| compound | symmetry | case | observed | functional | result |
|---|---|---|---|---|---|
| Ba1 Bi1 Cl1 O2 | #63 | temperature: 300 | - | Boltzmann equation in r²SCAN | average κL (r2SCAN, 300 K) 3.66 W/(m·K); lattice thermal conductivity along the least conductive direction at 300 K (BTE, r2SCAN) 1.21 W/(m·K); ratio of maximum to minimum directional lattice thermal conductivity at 300 K from the Boltzmann transport equation with the r2SCAN functional 5.27; mean relative phonon linewidth at 300 K (BTE, r2SCAN) 2.5 %; coherence fraction κC/(κP + κC) at 300 K from r2SCAN BTE calculations 4 % |
| Li3 P1 S4 | #33 | temperature: 300 | - | Boltzmann equation in r²SCAN | average κL (r2SCAN, 300 K) 1.31 W/(m·K); lattice thermal conductivity along the least conductive direction at 300 K (BTE, r2SCAN) 1.23 W/(m·K); ratio of maximum to minimum directional lattice thermal conductivity at 300 K from the Boltzmann transport equation with the r2SCAN functional 1.16; mean relative phonon linewidth at 300 K (BTE, r2SCAN) 5.4 %; coherence fraction κC/(κP + κC) at 300 K from r2SCAN BTE calculations 20 % |
| Ba2 Ga1 La1 O5 | #46 | temperature: 300 | - | Boltzmann equation in r²SCAN | average κL (r2SCAN, 300 K) 1.56 W/(m·K); lattice thermal conductivity along the least conductive direction at 300 K (BTE, r2SCAN) 1.42 W/(m·K); ratio of maximum to minimum directional lattice thermal conductivity at 300 K from the Boltzmann transport equation with the r2SCAN functional 1.22; mean relative phonon linewidth at 300 K (BTE, r2SCAN) 4.9 %; coherence fraction κC/(κP + κC) at 300 K from r2SCAN BTE calculations 31 % |
| Cu1 Ga1 Te4 Zn2 | #121 | temperature: 300 | - | Boltzmann equation in r²SCAN | average κL (r2SCAN, 300 K) 12.2 W/(m·K); lattice thermal conductivity along the least conductive direction at 300 K (BTE, r2SCAN) 12.07 W/(m·K); ratio of maximum to minimum directional lattice thermal conductivity at 300 K from the Boltzmann transport equation with the r2SCAN functional 1.01; mean relative phonon linewidth at 300 K (BTE, r2SCAN) 1.0 %; coherence fraction κC/(κP + κC) at 300 K from r2SCAN BTE calculations 1 % |
| F8 Hf1 Li2 Sr1 | #82 | temperature: 300 | - | Boltzmann equation in r²SCAN | average κL (r2SCAN, 300 K) 2.5 W/(m·K); lattice thermal conductivity along the least conductive direction at 300 K (BTE, r2SCAN) 2.45 W/(m·K); ratio of maximum to minimum directional lattice thermal conductivity at 300 K from the Boltzmann transport equation with the r2SCAN functional 1.03; mean relative phonon linewidth at 300 K (BTE, r2SCAN) 3.1 %; coherence fraction κC/(κP + κC) at 300 K from r2SCAN BTE calculations 16 % |
| wurtzite-stannite Cu2ZnSnS4 | - | - | Cu2ZnSnS4 (I-4): thermal conductivity 4.72 W/(m K) (300 K) | Boltzmann equation in r²SCAN | average κL (r2SCAN, 300 K) 8.84 W/(m·K) |
| delafossite CuScO2 | #166 | temperature: 300 | - | Boltzmann equation in r²SCAN | average κL (r2SCAN, 300 K) 22.2 W/(m·K); lattice thermal conductivity along the least conductive direction at 300 K (BTE, r2SCAN) 19.00 W/(m·K); ratio of maximum to minimum directional lattice thermal conductivity at 300 K from the Boltzmann transport equation with the r2SCAN functional 1.51; mean relative phonon linewidth at 300 K (BTE, r2SCAN) 1.6 %; coherence fraction κC/(κP + κC) at 300 K from r2SCAN BTE calculations 1 % |
| Tl4Al3Si3O12Cl | P-43n | temperature: 300 | - | Boltzmann equation in r²SCAN | average κL (r2SCAN, 300 K) 1.38 W/(m·K); lattice thermal conductivity along the least conductive direction at 300 K (BTE, r2SCAN) 1.38 W/(m·K); ratio of maximum to minimum directional lattice thermal conductivity at 300 K from the Boltzmann transport equation with the r2SCAN functional 1.00; mean relative phonon linewidth at 300 K (BTE, r2SCAN) 3.4 %; coherence fraction κC/(κP + κC) at 300 K from r2SCAN BTE calculations 39 % |